DFT results

* F₃O₃Rb₃W (R3, no. 146): mBEEF average volume per atom 19.6 A^3/atom
* MgN₂W (P6₃mc, no. 186): r²SCAN+SOC m_h* (harmonic average over directions) 0.603 m_e
* BaLiP (P63/mmc): MACE-MPA-0 (machine-learned potential) average volume per atom 25.5 A^3/atom
* In3Al4P3As4 (R3m): PBEsol (remark: doubtful) static relative permittivity 12.9